Relaxed structures from a DFT study of the etch step (*N)2(*NH)SiF + HBr(g) → (*N)2SiBrF···*NH2 (HBr adding across the Si-N back bond (to *NH)) on β-Si3N4(0001) with 6.0 NH2 and 6.0 NH per nm²

They can include metastable forms and reference structures, such as a clean host or a free molecule. Learned potentials proposed many of the starting structures, and made any amorphous part.

A slab (BrFH44N68Si45), relaxed in r2SCAN+rVV10 with the first 60 atoms held:
159
Lattice="13.1581 0 0 -6.5791 11.3953 0 0 0 25" pbc="T T F"
H 10.907 0.976 6
H 6.859 1.361 6
H 1.971 1.461 6
H 4.328 4.775 6
H 0.28 5.159 6
H 8.55 5.26 6
H -2.251 8.573 6
H 6.859 8.958 6
H 1.971 9.058 6
H 4.546 1.866 6.36
H -0.657 2.727 6.36
H 9.269 3.005 6.359
H -2.033 5.664 6.36
H 5.922 6.525 6.36
H 2.689 6.803 6.359
H 4.546 9.463 6.36
H -0.657 10.323 6.36
H -3.89 10.602 6.359
N 8.772 0 7.197
Si 10.487 0.212 7.197
Si 7.731 1.379 7.197
Si 1.52 2.207 7.197
N -0.203 2.392 7.197
N 4.609 2.426 7.197
N 8.752 2.779 7.197
N 2.193 3.798 7.197
Si 3.908 4.011 7.197
Si 1.152 5.177 7.197
Si 8.099 6.006 7.197
N -1.97 6.225 7.197
N 6.376 6.191 7.197
N 2.173 6.577 7.197
N -4.386 7.597 7.197
Si -2.672 7.809 7.197
Si 7.731 8.975 7.197
Si 1.52 9.804 7.197
N -0.203 9.989 7.197
N 4.609 10.023 7.197
N -4.406 10.375 7.197
N 4.386 0 8.649
N 10.985 1.02 8.649
N 1.97 1.372 8.649
N 6.783 1.406 8.649
Si 5.059 1.591 8.649
Si -1.152 2.42 8.649
Si 9.251 3.586 8.649
N -2.193 3.799 8.649
N 4.406 4.818 8.649
N 0.203 5.205 8.649
N 8.549 5.171 8.649
Si -1.52 5.389 8.649
Si 5.427 6.218 8.649
Si 2.672 7.384 8.649
N 4.386 7.597 8.649
N -2.173 8.617 8.649
N 1.97 8.969 8.649
N 6.782 9.003 8.649
Si 5.059 9.188 8.649
Si -1.152 10.017 8.649
Si -3.908 11.183 8.649
N 8.773 0.001 10.13
Si 10.493 0.199 10.103
Si 7.739 1.391 10.102
Si 1.507 2.216 10.086
N -0.218 2.391 10.098
N 4.616 2.414 10.096
N 8.762 2.793 10.096
N 2.192 3.804 10.125
Si 3.914 4.001 10.102
Si 1.158 5.194 10.102
Si 8.085 6.006 10.102
N -1.961 6.211 10.095
N 6.36 6.187 10.095
N 2.18 6.593 10.096
N -4.386 7.596 10.127
Si -2.666 7.797 10.103
Si 7.737 8.984 10.102
Si 1.506 9.805 10.103
N -0.22 9.99 10.095
N 4.617 10.01 10.094
N -4.401 10.389 10.095
N 1.971 1.386 11.533
N 10.99 1.001 11.559
N 6.795 1.418 11.556
Si 5.076 1.584 11.553
Si -1.164 2.403 11.561
Si 9.248 3.604 11.559
N 4.408 4.8 11.558
N 0.216 5.217 11.558
N 8.535 5.177 11.557
Si -1.505 5.389 11.56
Si 5.417 6.207 11.559
Si 2.667 7.403 11.558
N 4.386 7.596 11.649
N -2.173 8.603 11.555
N 1.952 8.975 11.557
N 6.794 9.009 11.554
Si 5.076 9.183 11.556
Si -1.165 10.004 11.557
Si -3.913 11.193 11.555
N 4.385 0 11.652
N -2.188 3.797 11.658
Si 1.538 2.243 12.946
N 4.558 2.457 12.933
N 8.751 2.727 12.938
N 6.422 6.214 12.94
N -2.017 6.261 12.936
N 2.171 6.529 12.941
N -0.157 10.012 12.937
N 4.563 10.05 12.936
N -4.44 10.347 12.933
Si 10.475 0.224 13.024
Si 7.724 1.364 13.02
N -0.149 2.4 12.951
Si 3.901 4.034 13.027
Si 1.138 5.173 13.026
Si 8.119 6.014 13.02
Si -2.686 7.835 13.024
Si 7.717 8.97 13.024
Si 1.537 9.804 13.023
N 8.769 0 13.184
N 2.192 3.803 13.171
N -4.39 7.606 13.178
H 9.505 2.684 13.624
H -0.474 3.097 13.624
H -2.425 5.63 13.626
H 2.92 6.492 13.631
H 6.084 6.894 13.622
H 4.168 9.416 13.629
H -0.518 10.657 13.637
H 4.337 1.833 13.699
H -3.784 10.427 13.705
F 2.016 1.41 14.259
N 10.91 1.128 14.43
N 6.729 1.313 14.437
N 4.327 4.92 14.437
N 0.144 5.073 14.428
N 8.686 5.185 14.426
N -2.24 8.723 14.436
N 6.717 8.883 14.431
N 2.095 8.978 14.432
H 11.889 1.315 14.589
H 6.168 2.129 14.638
H 8.376 4.234 14.567
H 5.298 5.148 14.585
H -0.529 5.807 14.59
H 1.78 8.031 14.584
H -1.257 8.886 14.597
H 6.085 9.656 14.586
H 10.451 0.831 15.28
H 7.227 1.018 15.267
H 3.867 4.631 15.29
H 0.621 4.8 15.278
H 8.636 5.721 15.28
H -2.706 8.425 15.282
H 7.226 8.663 15.276
H 2.066 9.52 15.283
H 2.13 2.344 15.813
Br 2.205 3.092 17.039

A slab (BrFH44N68Si45), relaxed in r2SCAN+rVV10 with the first 60 atoms held:
159
Lattice="13.1581 0 0 -6.5791 11.3953 0 0 0 25" pbc="T T F"
H 10.907 0.976 6
H 6.859 1.361 6
H 1.971 1.461 6
H 4.328 4.775 6
H 0.28 5.159 6
H 8.55 5.26 6
H -2.251 8.573 6
H 6.859 8.958 6
H 1.971 9.058 6
H 4.546 1.866 6.36
H -0.657 2.727 6.36
H 9.269 3.005 6.359
H -2.033 5.664 6.36
H 5.922 6.525 6.36
H 2.689 6.803 6.359
H 4.546 9.463 6.36
H -0.657 10.323 6.36
H -3.89 10.602 6.359
N 8.772 0 7.197
Si 10.487 0.212 7.197
Si 7.731 1.379 7.197
Si 1.52 2.207 7.197
N -0.203 2.392 7.197
N 4.609 2.426 7.197
N 8.752 2.779 7.197
N 2.193 3.798 7.197
Si 3.908 4.011 7.197
Si 1.152 5.177 7.197
Si 8.099 6.006 7.197
N -1.97 6.225 7.197
N 6.376 6.191 7.197
N 2.173 6.577 7.197
N -4.386 7.597 7.197
Si -2.672 7.809 7.197
Si 7.731 8.975 7.197
Si 1.52 9.804 7.197
N -0.203 9.989 7.197
N 4.609 10.023 7.197
N -4.406 10.375 7.197
N 4.386 0 8.649
N 10.985 1.02 8.649
N 1.97 1.372 8.649
N 6.783 1.406 8.649
Si 5.059 1.591 8.649
Si -1.152 2.42 8.649
Si 9.251 3.586 8.649
N -2.193 3.799 8.649
N 4.406 4.818 8.649
N 0.203 5.205 8.649
N 8.549 5.171 8.649
Si -1.52 5.389 8.649
Si 5.427 6.218 8.649
Si 2.672 7.384 8.649
N 4.386 7.597 8.649
N -2.173 8.617 8.649
N 1.97 8.969 8.649
N 6.782 9.003 8.649
Si 5.059 9.188 8.649
Si -1.152 10.017 8.649
Si -3.908 11.183 8.649
N 8.777 0.002 10.121
Si 10.494 0.203 10.104
Si 7.743 1.391 10.101
Si 1.505 2.219 10.087
N -0.221 2.391 10.098
N 4.62 2.416 10.092
N 8.763 2.797 10.099
N 2.193 3.803 10.117
Si 3.915 4.002 10.109
Si 1.159 5.192 10.103
Si 8.082 6.001 10.107
N -1.961 6.205 10.099
N 6.357 6.191 10.104
N 2.177 6.595 10.1
N 8.771 7.594 10.134
Si -2.662 7.79 10.103
Si 7.742 8.983 10.086
Si 1.51 9.805 10.108
N -0.216 9.981 10.088
N 4.622 10.011 10.098
N -4.403 10.387 10.089
N 1.96 1.384 11.532
Si 5.088 1.577 11.54
N 6.797 9.017 11.549
Si 5.065 9.173 11.549
Si -1.169 9.999 11.54
Si -3.897 11.215 11.53
N 11.001 0.987 11.566
N 6.805 1.411 11.552
Si -1.158 2.398 11.568
Si 9.246 3.603 11.566
N 4.404 4.79 11.572
N 0.223 5.215 11.562
N 8.534 5.184 11.569
Si -1.496 5.38 11.563
Si 5.402 6.197 11.566
Si 2.657 7.411 11.563
N 4.379 7.596 11.636
N -2.174 8.591 11.558
N 1.954 8.987 11.569
N -2.188 11.392 11.611
N -2.188 3.791 11.662
N 4.56 2.423 12.912
N 8.747 2.723 12.942
N -2.013 6.246 12.943
N 6.419 6.257 12.938
N 2.175 6.531 12.944
Si 7.804 8.963 12.931
N -0.184 10.015 12.919
N -4.375 10.335 12.908
Si 10.468 0.218 13.029
Si 7.724 1.352 13.026
Si 1.549 2.232 12.971
N -0.144 2.398 12.956
Si 1.156 5.167 13.03
Si 8.102 6.004 13.04
Si -2.657 7.823 13.036
N 4.585 10.034 12.959
Si 3.913 3.991 13.057
Si 1.5 9.805 13.053
N 2.197 3.8 13.152
N -4.381 7.598 13.207
N 2.196 11.382 13.158
H 9.494 2.684 13.635
H -0.466 3.098 13.627
H -2.405 5.616 13.642
H -3.668 10.367 13.64
H -0.551 10.64 13.633
H 4.395 1.821 13.709
H 2.776 6.724 13.742
H 4.244 9.384 13.67
H 5.922 6.548 13.779
F 2.01 1.379 14.247
H 6.144 10.037 14.163
N 10.91 1.103 14.437
N 6.743 1.276 14.44
N 0.169 5.074 14.439
N -2.233 8.714 14.45
N 6.827 9.311 14.44
N 8.641 5.18 14.45
H 11.877 1.352 14.584
H 8.359 4.218 14.568
N 4.468 4.574 14.552
H -0.487 5.819 14.622
H 1.406 8.096 14.644
H -1.257 8.917 14.612
N 1.761 9.037 14.551
H 6.188 2.071 14.721
H 5.467 4.682 14.657
H 6.225 8.572 14.896
H 4.024 5.325 15.064
H 2.626 9.095 15.074
H 7.182 0.837 15.238
H 7.445 9.695 15.151
H 10.459 0.813 15.293
H 0.66 4.797 15.279
H 8.548 5.698 15.314
H -2.672 8.377 15.296
Br 4.593 7.653 15.859

A slab (FH43N68Si45), relaxed in r2SCAN+rVV10 with the first 60 atoms held:
157
Lattice="13.1581 0 0 -6.5791 11.3953 0 0 0 25" pbc="T T F"
H 10.907 0.976 6
H 6.859 1.361 6
H 1.971 1.461 6
H 4.328 4.775 6
H 0.28 5.159 6
H 8.55 5.26 6
H -2.251 8.573 6
H 6.859 8.958 6
H 1.971 9.058 6
H 4.546 1.866 6.36
H -0.657 2.727 6.36
H 9.269 3.005 6.359
H -2.033 5.664 6.36
H 5.922 6.525 6.36
H 2.689 6.803 6.359
H 4.546 9.463 6.36
H -0.657 10.323 6.36
H -3.89 10.602 6.359
N 8.772 0 7.197
Si 10.487 0.212 7.197
Si 7.731 1.379 7.197
Si 1.52 2.207 7.197
N -0.203 2.392 7.197
N 4.609 2.426 7.197
N 8.752 2.779 7.197
N 2.193 3.798 7.197
Si 3.908 4.011 7.197
Si 1.152 5.177 7.197
Si 8.099 6.006 7.197
N -1.97 6.225 7.197
N 6.376 6.191 7.197
N 2.173 6.577 7.197
N -4.386 7.597 7.197
Si -2.672 7.809 7.197
Si 7.731 8.975 7.197
Si 1.52 9.804 7.197
N -0.203 9.989 7.197
N 4.609 10.023 7.197
N -4.406 10.375 7.197
N 4.386 0 8.649
N 10.985 1.02 8.649
N 1.97 1.372 8.649
N 6.783 1.406 8.649
Si 5.059 1.591 8.649
Si -1.152 2.42 8.649
Si 9.251 3.586 8.649
N -2.193 3.799 8.649
N 4.406 4.818 8.649
N 0.203 5.205 8.649
N 8.549 5.171 8.649
Si -1.52 5.389 8.649
Si 5.427 6.218 8.649
Si 2.672 7.384 8.649
N 4.386 7.597 8.649
N -2.173 8.617 8.649
N 1.97 8.969 8.649
N 6.782 9.003 8.649
Si 5.059 9.188 8.649
Si -1.152 10.017 8.649
Si -3.908 11.183 8.649
N 8.772 0.001 10.131
Si 10.494 0.2 10.103
Si 7.739 1.391 10.102
Si 1.508 2.215 10.089
N -0.218 2.391 10.098
N 4.617 2.414 10.096
N 8.762 2.793 10.096
N 2.193 3.804 10.124
Si 3.914 4.001 10.101
Si 1.158 5.193 10.101
Si 8.086 6.005 10.102
N -1.961 6.211 10.095
N 6.36 6.186 10.095
N 2.18 6.593 10.096
N -4.386 7.595 10.128
Si -2.666 7.797 10.103
Si 7.737 8.983 10.102
Si 1.505 9.805 10.102
N -0.22 9.99 10.096
N 4.617 10.009 10.095
N -4.401 10.389 10.095
N 1.971 1.389 11.536
N 10.99 1.001 11.559
N 6.794 1.418 11.556
Si 5.074 1.584 11.554
Si -1.161 2.403 11.563
Si 9.25 3.603 11.559
N 4.409 4.799 11.558
N 0.215 5.217 11.556
N 8.535 5.176 11.557
Si -1.505 5.389 11.559
Si 5.417 6.206 11.558
Si 2.667 7.402 11.557
N 4.385 7.595 11.649
N -2.173 8.603 11.555
N 1.952 8.975 11.556
N 6.793 9.004 11.552
Si 5.076 9.182 11.556
Si -1.166 10.004 11.558
Si -3.915 11.196 11.556
N 4.384 0 11.652
N -2.187 3.796 11.659
N 4.558 2.454 12.936
N 8.752 2.726 12.939
N 6.421 6.212 12.942
N -2.016 6.261 12.936
N 2.17 6.528 12.94
N -0.157 10.012 12.936
N 4.563 10.048 12.936
N -4.444 10.345 12.93
Si 10.476 0.223 13.022
Si 7.724 1.363 13.018
Si 1.541 2.231 12.967
N -0.148 2.398 12.953
Si 3.897 4.029 13.022
Si 1.14 5.169 13.019
Si 8.119 6.012 13.02
Si -2.686 7.836 13.024
Si 7.717 8.968 13.023
Si 1.537 9.805 13.02
N 8.77 0 13.184
N 2.191 3.803 13.168
N -4.39 7.604 13.18
H 9.507 2.682 13.623
H -0.479 3.089 13.627
H -2.425 5.63 13.625
H 2.923 6.488 13.627
H 6.085 6.895 13.62
H 4.168 9.415 13.629
H -0.518 10.656 13.637
H 4.292 1.826 13.684
H -3.815 10.459 13.718
F 2.027 1.408 14.258
N 10.913 1.124 14.431
N 6.73 1.31 14.436
N 4.327 4.918 14.436
N 0.143 5.077 14.424
N 8.685 5.182 14.426
N -2.238 8.718 14.438
N 6.717 8.882 14.431
N 2.095 8.975 14.43
H 11.895 1.303 14.585
H 6.147 2.113 14.62
H 8.375 4.231 14.565
H 5.301 5.14 14.58
H -0.523 5.818 14.586
H 1.775 8.027 14.571
H -1.256 8.879 14.603
H 6.088 9.657 14.584
H 10.462 0.811 15.279
H 7.234 1.04 15.27
H 3.88 4.607 15.287
H 0.621 4.805 15.272
H 8.631 5.719 15.281
H -2.711 8.427 15.282
H 7.231 8.668 15.275
H 2.044 9.513 15.284

A slab (BrFH44N68Si45), relaxed in r2SCAN+rVV10 with the first 60 atoms held:
159
Lattice="13.1581 0 0 -6.5791 11.3953 0 0 0 25" pbc="T T F"
H 10.907 0.976 6
H 6.859 1.361 6
H 1.971 1.461 6
H 4.328 4.775 6
H 0.28 5.159 6
H 8.55 5.26 6
H -2.251 8.573 6
H 6.859 8.958 6
H 1.971 9.058 6
H 4.546 1.866 6.36
H -0.657 2.727 6.36
H 9.269 3.005 6.359
H -2.033 5.664 6.36
H 5.922 6.525 6.36
H 2.689 6.803 6.359
H 4.546 9.463 6.36
H -0.657 10.323 6.36
H -3.89 10.602 6.359
N 8.772 0 7.197
Si 10.487 0.212 7.197
Si 7.731 1.379 7.197
Si 1.52 2.207 7.197
N -0.203 2.392 7.197
N 4.609 2.426 7.197
N 8.752 2.779 7.197
N 2.193 3.798 7.197
Si 3.908 4.011 7.197
Si 1.152 5.177 7.197
Si 8.099 6.006 7.197
N -1.97 6.225 7.197
N 6.376 6.191 7.197
N 2.173 6.577 7.197
N -4.386 7.597 7.197
Si -2.672 7.809 7.197
Si 7.731 8.975 7.197
Si 1.52 9.804 7.197
N -0.203 9.989 7.197
N 4.609 10.023 7.197
N -4.406 10.375 7.197
N 4.386 0 8.649
N 10.985 1.02 8.649
N 1.97 1.372 8.649
N 6.783 1.406 8.649
Si 5.059 1.591 8.649
Si -1.152 2.42 8.649
Si 9.251 3.586 8.649
N -2.193 3.799 8.649
N 4.406 4.818 8.649
N 0.203 5.205 8.649
N 8.549 5.171 8.649
Si -1.52 5.389 8.649
Si 5.427 6.218 8.649
Si 2.672 7.384 8.649
N 4.386 7.597 8.649
N -2.173 8.617 8.649
N 1.97 8.969 8.649
N 6.782 9.003 8.649
Si 5.059 9.188 8.649
Si -1.152 10.017 8.649
Si -3.908 11.183 8.649
N 8.773 0.002 10.137
Si 10.497 0.195 10.104
Si 7.742 1.39 10.086
Si 1.51 2.215 10.09
N -0.217 2.385 10.094
N 4.621 2.417 10.097
N 8.76 2.791 10.094
N 2.196 3.804 10.119
Si 3.916 4.003 10.104
Si 1.162 5.193 10.1
Si 8.083 6.009 10.1
N -1.96 6.213 10.09
N 6.357 6.186 10.097
N 2.181 6.597 10.098
N 8.772 7.595 10.116
Si -2.666 7.8 10.109
Si 7.737 8.982 10.103
Si 1.504 9.802 10.106
N -0.219 9.995 10.102
N 4.617 10.006 10.098
N -4.402 10.388 10.099
N 1.971 1.393 11.539
N 6.792 1.426 11.548
Si 9.258 3.618 11.544
Si -1.496 5.384 11.545
N 4.38 0.002 11.626
N 10.991 0.994 11.564
Si 5.059 1.579 11.553
Si -1.164 2.402 11.553
N -2.185 3.794 11.633
N 4.418 4.789 11.567
N 0.223 5.211 11.551
N 8.527 5.174 11.553
Si 5.421 6.201 11.565
Si 2.667 7.405 11.563
N -2.176 8.598 11.564
N 1.953 8.983 11.567
N 6.799 9.005 11.556
Si 5.085 9.175 11.559
Si -1.177 10.001 11.562
Si -3.917 11.198 11.561
N 4.387 7.591 11.652
Si 7.792 1.35 12.928
N -0.165 2.415 12.943
N 8.783 2.725 12.93
N -2.004 6.237 12.916
N 6.427 6.206 12.948
N 2.17 6.528 12.943
N 4.567 10.037 12.943
N -0.162 10.06 12.935
N -4.429 10.353 12.944
Si 10.499 0.212 13.033
Si 1.52 2.234 12.968
N 4.569 2.433 12.961
Si 3.896 4.018 13.032
Si 1.141 5.166 13.022
Si 8.13 6.024 13.019
Si 7.732 8.975 13.028
Si 1.517 9.796 13.04
N -4.385 7.611 13.136
Si -2.671 7.803 13.05
N 2.192 3.797 13.159
N 2.198 11.389 13.203
H 9.56 2.655 13.589
H -0.488 3.116 13.612
H -2.381 5.612 13.625
H 2.92 6.484 13.633
H 6.1 6.897 13.625
H 4.191 9.405 13.647
H 4.244 1.799 13.697
H -0.672 10.302 13.785
H -4.002 10.688 13.805
F 1.951 1.404 14.259
H 6.207 2.455 14.263
N 10.917 1.123 14.439
N 6.81 1.642 14.446
N 4.332 4.903 14.441
N 0.148 5.065 14.426
N 8.72 5.217 14.42
N 6.75 8.885 14.445
N 2.052 8.975 14.453
H 11.895 1.339 14.571
H 8.451 4.27 14.627
H 5.295 5.181 14.56
H -0.522 5.795 14.613
H 1.767 8.013 14.57
N -2.128 8.38 14.555
H 6.135 9.667 14.621
H -1.127 8.377 14.696
H 6.12 0.916 14.826
H -2.494 9.221 14.989
H 7.44 1.857 15.216
H 8.84 5.782 15.247
H 10.514 0.763 15.294
H 3.925 4.568 15.304
H 0.622 4.767 15.267
H 7.286 8.668 15.276
H 1.951 9.494 15.314
Br 4.528 0.072 15.802

A slab (FH43N68Si45), relaxed in r2SCAN+rVV10 with the first 60 atoms held:
157
Lattice="13.1581 0 0 -6.5791 11.3953 0 0 0 25" pbc="T T F"
H 10.907 0.976 6
H 6.859 1.361 6
H 1.971 1.461 6
H 4.328 4.775 6
H 0.28 5.159 6
H 8.55 5.26 6
H -2.251 8.573 6
H 6.859 8.958 6
H 1.971 9.058 6
H 4.546 1.866 6.36
H -0.657 2.727 6.36
H 9.269 3.005 6.359
H -2.033 5.664 6.36
H 5.922 6.525 6.36
H 2.689 6.803 6.359
H 4.546 9.463 6.36
H -0.657 10.323 6.36
H -3.89 10.602 6.359
N 8.772 0 7.197
Si 10.487 0.212 7.197
Si 7.731 1.379 7.197
Si 1.52 2.207 7.197
N -0.203 2.392 7.197
N 4.609 2.426 7.197
N 8.752 2.779 7.197
N 2.193 3.798 7.197
Si 3.908 4.011 7.197
Si 1.152 5.177 7.197
Si 8.099 6.006 7.197
N -1.97 6.225 7.197
N 6.376 6.191 7.197
N 2.173 6.577 7.197
N -4.386 7.597 7.197
Si -2.672 7.809 7.197
Si 7.731 8.975 7.197
Si 1.52 9.804 7.197
N -0.203 9.989 7.197
N 4.609 10.023 7.197
N -4.406 10.375 7.197
N 4.386 0 8.649
N 10.985 1.02 8.649
N 1.97 1.372 8.649
N 6.783 1.406 8.649
Si 5.059 1.591 8.649
Si -1.152 2.42 8.649
Si 9.251 3.586 8.649
N -2.193 3.799 8.649
N 4.406 4.818 8.649
N 0.203 5.205 8.649
N 8.549 5.171 8.649
Si -1.52 5.389 8.649
Si 5.427 6.218 8.649
Si 2.672 7.384 8.649
N 4.386 7.597 8.649
N -2.173 8.617 8.649
N 1.97 8.969 8.649
N 6.782 9.003 8.649
Si 5.059 9.188 8.649
Si -1.152 10.017 8.649
Si -3.908 11.183 8.649
N 8.772 0.001 10.13
Si 10.493 0.2 10.103
Si 7.739 1.392 10.102
Si 1.508 2.217 10.088
N -0.218 2.391 10.097
N 4.617 2.414 10.096
N 8.762 2.793 10.097
N 2.194 3.805 10.122
Si 3.915 4.001 10.101
Si 1.159 5.193 10.101
Si 8.086 6.005 10.103
N -1.96 6.211 10.093
N 6.36 6.186 10.095
N 2.18 6.593 10.096
N -4.385 7.595 10.124
Si -2.664 7.798 10.105
Si 7.737 8.981 10.101
Si 1.504 9.806 10.102
N -0.222 9.99 10.097
N 4.617 10.01 10.095
N -4.402 10.388 10.096
N 1.974 1.393 11.535
N 6.793 8.998 11.55
N 10.991 1.001 11.559
N 6.794 1.419 11.557
Si 5.074 1.585 11.554
Si -1.161 2.403 11.562
Si 9.25 3.605 11.56
N 4.409 4.801 11.558
N 0.217 5.214 11.554
N 8.536 5.177 11.556
Si -1.504 5.388 11.556
Si 5.419 6.206 11.558
Si 2.667 7.403 11.557
N 4.386 7.595 11.65
N -2.175 8.602 11.56
N 1.952 8.975 11.556
Si 5.077 9.181 11.555
Si -1.169 10.002 11.561
Si -3.917 11.199 11.553
N 4.382 0.001 11.656
N -2.186 3.796 11.657
N 4.556 2.457 12.935
N 8.751 2.728 12.94
N 6.424 6.208 12.941
N -2.01 6.264 12.927
N 2.168 6.531 12.939
N -0.157 10.021 12.94
N 4.568 10.049 12.936
N -4.462 10.353 12.926
Si 10.479 0.224 13.023
Si 7.727 1.363 13.016
Si 1.541 2.237 12.964
N -0.148 2.4 12.953
Si 3.896 4.033 13.023
Si 1.137 5.173 13.021
Si 8.123 6.012 13.022
Si -2.684 7.831 13.038
Si 7.713 8.964 13.021
Si 1.538 9.805 13.02
N 8.772 0 13.183
N 2.19 3.806 13.171
N -4.391 7.607 13.178
H 9.503 2.69 13.627
H -0.48 3.091 13.626
H -2.381 5.638 13.639
H 2.914 6.5 13.632
H 6.082 6.885 13.623
H 4.176 9.416 13.631
H -0.494 10.703 13.617
H 4.279 1.828 13.68
H -3.925 10.575 13.753
F 2.032 1.406 14.253
N 10.915 1.124 14.432
N 6.725 1.306 14.431
N 4.33 4.919 14.436
N 0.143 5.087 14.428
N 8.69 5.187 14.427
N 6.722 8.885 14.434
N 2.097 8.977 14.431
N -2.207 8.598 14.489
H 11.896 1.307 14.584
H 6.132 2.108 14.597
H 8.373 4.245 14.597
H 5.305 5.136 14.578
H -0.503 5.843 14.605
H 1.761 8.037 14.581
H -1.294 9.001 14.613
H 6.096 9.656 14.61
H -2.874 8.854 15.195
H 10.465 0.81 15.281
H 7.232 1.061 15.272
H 3.884 4.608 15.288
H 0.625 4.804 15.269
H 8.72 5.739 15.272
H 7.211 8.608 15.274
H 2.047 9.524 15.279

A slab (BrFH44N68Si45), relaxed in r2SCAN+rVV10 with the first 60 atoms held:
159
Lattice="13.1581 0 0 -6.5791 11.3953 0 0 0 25" pbc="T T F"
H 10.907 0.976 6
H 6.859 1.361 6
H 1.971 1.461 6
H 4.328 4.775 6
H 0.28 5.159 6
H 8.55 5.26 6
H -2.251 8.573 6
H 6.859 8.958 6
H 1.971 9.058 6
H 4.546 1.866 6.36
H -0.657 2.727 6.36
H 9.269 3.005 6.359
H -2.033 5.664 6.36
H 5.922 6.525 6.36
H 2.689 6.803 6.359
H 4.546 9.463 6.36
H -0.657 10.323 6.36
H -3.89 10.602 6.359
N 8.772 0 7.197
Si 10.487 0.212 7.197
Si 7.731 1.379 7.197
Si 1.52 2.207 7.197
N -0.203 2.392 7.197
N 4.609 2.426 7.197
N 8.752 2.779 7.197
N 2.193 3.798 7.197
Si 3.908 4.011 7.197
Si 1.152 5.177 7.197
Si 8.099 6.006 7.197
N -1.97 6.225 7.197
N 6.376 6.191 7.197
N 2.173 6.577 7.197
N -4.386 7.597 7.197
Si -2.672 7.809 7.197
Si 7.731 8.975 7.197
Si 1.52 9.804 7.197
N -0.203 9.989 7.197
N 4.609 10.023 7.197
N -4.406 10.375 7.197
N 4.386 0 8.649
N 10.985 1.02 8.649
N 1.97 1.372 8.649
N 6.783 1.406 8.649
Si 5.059 1.591 8.649
Si -1.152 2.42 8.649
Si 9.251 3.586 8.649
N -2.193 3.799 8.649
N 4.406 4.818 8.649
N 0.203 5.205 8.649
N 8.549 5.171 8.649
Si -1.52 5.389 8.649
Si 5.427 6.218 8.649
Si 2.672 7.384 8.649
N 4.386 7.597 8.649
N -2.173 8.617 8.649
N 1.97 8.969 8.649
N 6.782 9.003 8.649
Si 5.059 9.188 8.649
Si -1.152 10.017 8.649
Si -3.908 11.183 8.649
N 8.772 0.001 10.12
Si 10.493 0.201 10.11
Si 7.741 1.39 10.104
Si 1.506 2.211 10.092
N -0.219 2.395 10.106
N 4.618 2.41 10.1
N 8.76 2.795 10.101
N 2.192 3.803 10.128
Si 3.917 3.995 10.101
Si 1.163 5.191 10.083
Si 8.09 6.006 10.108
N -1.957 6.212 10.098
N 6.362 6.179 10.089
N 2.176 6.592 10.094
N -4.381 7.596 10.116
Si -2.665 7.8 10.104
Si 7.742 8.982 10.1
Si 1.503 9.81 10.1
N -0.222 9.989 10.097
N 4.62 10.012 10.089
N -4.399 10.392 10.098
N 1.976 1.399 11.545
N 0.216 5.217 11.548
Si 5.412 6.204 11.541
Si 2.677 7.422 11.54
N 6.803 8.992 11.545
Si 5.09 9.177 11.541
N 10.984 0.994 11.57
N 6.802 1.417 11.56
Si 5.084 1.576 11.558
Si -1.174 2.394 11.569
Si 9.24 3.612 11.564
N -2.192 3.796 11.648
N 4.403 4.794 11.56
N 8.538 5.189 11.569
Si -1.518 5.379 11.552
N 4.387 7.594 11.618
N -2.162 8.589 11.563
N 1.945 8.975 11.553
Si -1.161 9.997 11.566
Si -3.916 11.196 11.563
N -2.194 11.39 11.658
N 4.567 2.445 12.942
N 8.753 2.735 12.943
Si 1.218 5.159 12.925
N 6.393 6.214 12.922
N 2.204 6.532 12.93
N -0.15 10 12.945
N 4.584 10.028 12.913
N -4.456 10.344 12.933
Si 7.74 1.365 13.026
Si 1.53 2.222 12.983
N -0.149 2.425 12.951
Si 3.927 4.02 13.033
N -1.992 6.245 12.957
Si -2.691 7.828 13.033
Si 7.716 8.955 13.027
Si 1.55 9.813 13.025
N 8.778 0.005 13.148
Si 10.493 0.19 13.054
Si 8.081 6.013 13.051
N 2.201 3.797 13.19
N -4.384 7.592 13.154
H 2.98 6.468 13.591
H 6.05 6.875 13.619
H 4.259 9.401 13.643
H -0.501 10.656 13.642
H 4.335 1.82 13.705
H 9.345 2.934 13.746
H -2.333 5.599 13.672
H -3.849 10.474 13.736
H -0.643 2.696 13.8
H -0.398 6.233 14.238
F 2.005 1.409 14.276
N 6.759 1.303 14.449
N 4.333 4.914 14.449
N 0.233 5.443 14.443
N -2.238 8.688 14.448
N 6.729 8.845 14.433
N 2.128 9.012 14.43
N 8.342 5.247 14.549
N 11.038 0.766 14.558
H 7.993 4.304 14.641
H 5.303 5.163 14.593
H -1.272 8.931 14.605
H 12.037 0.76 14.709
H 6.19 2.109 14.663
H 1.867 8.067 14.651
H 6.13 9.616 14.682
H -0.426 4.706 14.831
H 10.656 1.576 15.033
H 9.206 5.309 15.073
H 0.857 5.691 15.207
H 7.193 8.46 15.244
H 2.296 9.58 15.247
H 7.268 1.006 15.271
H 3.919 4.559 15.301
H -2.71 8.42 15.3
Br -2.025 3.852 15.86
